Cu$_2$AsF (space group P1) was studied in r2SCAN+rVV10, where its density equals 6.49 g/cm³, its energy above competing phases equals 48 meV/atom, its cohesive energy equals 3.77 eV/atom and its states at Fermi level equals 0.25 per eV per atom. Within r2SCAN meta-GGA, strontium scandate (space group P2$_1$/m) is found to have a density of 3.98 g/cm³ and a cohesive energy of 6.64 eV/atom. Measurements on SrSc2O4 (Pnma) find a density of 4.59 g/cm³. Within r2SCAN meta-GGA, Ca$_3$Ru intermetallic (space group C2/m) is found to have a density of 2.67 g/cm³, an energy above competing phases of 7 meV/atom, a cohesive energy of 3.13 eV/atom and a states at Fermi level of 0.68 per eV per atom. Pd$_3$In intermetallic (space group P6$_3$/mmc) was studied in r2SCAN meta-GGA, where its density equals 11.26 g/cm³, its energy above competing phases equals 26 meV/atom, its cohesive energy equals 4.15 eV/atom and its states at Fermi level equals 0.46 per eV per atom. Ta3N2 (space group P-31m) was studied in r2SCAN meta-GGA, where its density equals 15.46 g/cm³, its energy above competing phases equals 50 meV/atom, its cohesive energy equals 7.80 eV/atom and its states at Fermi level equals 0.26 per eV per atom. Within r2SCAN meta-GGA, the indium tungsten oxide InWO$_3$ (space group P-1) is found to have a density of 8.49 g/cm³, an energy above competing phases of 12 meV/atom and a cohesive energy of 5.65 eV/atom. Within r2SCAN+rVV10, NiB (space group Cmcm) is found to have a density of 7.35 g/cm³, a cohesive energy of 5.86 eV/atom and a states at Fermi level of 0.258 per eV per atom. Experiment gives it a density of 7.13 g/cm³ (CrB type). Within r2SCAN meta-GGA, the lithium cobalt phosphide LiCo$_6$P$_4$ (space group P-6m2) is found to have a density of 6.68 g/cm³, an energy above competing phases of -16 meV/atom, a cohesive energy of 4.51 eV/atom and a states at Fermi level of 0.34 per eV per atom. Within r2SCAN meta-GGA, the potassium gallium aluminum sulfide K$_2$GaAlS$_4$ (space group I-4) is found to have a density of 2.51 g/cm³, an energy above competing phases of 55 meV/atom and a cohesive energy of 3.83 eV/atom. CaSn(CO3)2 (space group P-1) was studied in r2SCAN meta-GGA, where its density equals 3.51 g/cm³ and its cohesive energy equals 5.66 eV/atom. Within r2SCAN meta-GGA, HfSi$_2$N$_4$ (space group C2/c) is found to have a density of 6.37 g/cm³ and a cohesive energy of 6.33 eV/atom. Within r2SCAN+rVV10, HgBH$_3$Te (space group P3$_1$) is found to have a density of 5.47 g/cm³, an energy above competing phases of 99 meV/atom and a cohesive energy of 2.74 eV/atom. Within r2SCAN meta-GGA, Ru3Rh (space group Pm-3m) is found to have a density of 12.42 g/cm³, a cohesive energy of 6.00 eV/atom and a states at Fermi level of 0.844 per eV per atom. the nickel hafnium zirconium sulfide Ni$_2$HfZrS$_6$ (space group P-3m1) was studied in r2SCAN+rVV10, where its density equals 5.10 g/cm³, its energy above competing phases equals 28 meV/atom, its cohesive energy equals 5.35 eV/atom and its states at Fermi level equals 0.07 per eV per atom. Within r2SCAN meta-GGA, Th2COSe (space group P3m1) is found to have a density of 9.14 g/cm³, an energy above competing phases of 6 meV/atom and a cohesive energy of 7.16 eV/atom. Mo3CrC3 (space group Pmn21) was studied in r2SCAN meta-GGA, where its density equals 8.34 g/cm³, its energy above competing phases equals 89 meV/atom, its cohesive energy equals 6.22 eV/atom and its states at Fermi level equals 0.39 per eV per atom. Mn$_3$Fe$_3$Si$_2$B (space group P-62m) was studied in r2SCAN meta-GGA, where its density equals 6.57 g/cm³, its energy above competing phases equals 19 meV/atom, its cohesive energy equals 4.68 eV/atom and its states at Fermi level equals 0.63 per eV per atom. the strontium aluminum sulfide Sr$_3$Al$_2$S$_6$ (space group Pbam) was studied in r2SCAN meta-GGA, where its density equals 3.10 g/cm³ and its cohesive energy equals 4.69 eV/atom. the lithium lanthanum arsenide Li$_{12}$La$_3$As$_7$ (space group P1) was studied in r2SCAN meta-GGA, where its density equals 4.14 g/cm³, its energy above competing phases equals 38 meV/atom and its cohesive energy equals 3.38 eV/atom. Cd3Pt(OH)6F2 (space group C2/m) was studied in r2SCAN+rVV10, where its density equals 5.01 g/cm³, its energy above competing phases equals 110 meV/atom and its cohesive energy equals 3.62 eV/atom. Within r2SCAN+rVV10, the iron lead antimonide FePb$_2$Sb (space group I4/mmm) is found to have a density of 9.63 g/cm³, an energy above competing phases of 136 meV/atom, a cohesive energy of 3.37 eV/atom and a states at Fermi level of 0.45 per eV per atom. Fe$_2$CoNi$_5$Al$_4$ intermetallic (space group P-3m1) was studied in r2SCAN meta-GGA, where its density equals 6.79 g/cm³, its energy above competing phases equals 61 meV/atom, its cohesive energy equals 4.76 eV/atom and its states at Fermi level equals 0.69 per eV per atom. the indium tin oxide In$_2$SnO$_5$ (space group Cc) was studied in r2SCAN+rVV10, where its density equals 6.94 g/cm³, its energy above competing phases equals 52 meV/atom and its cohesive energy equals 4.75 eV/atom. ScVRh2 (space group Fm-3m) was studied in r2SCAN meta-GGA, where its density equals 8.19 g/cm³, its energy above competing phases equals 117 meV/atom, its cohesive energy equals 5.54 eV/atom and its states at Fermi level equals 0.60 per eV per atom.